Simulation summary

LaNiSi2 (Cmcm), (110) surface
functional: PET-MAD, on structures that it relaxed and DFT didn't
remark: on (110), C next to La, H to La and Si
energy of CH4's fragments side by side by a learned potential, which relaxed the structures: -0.14 eV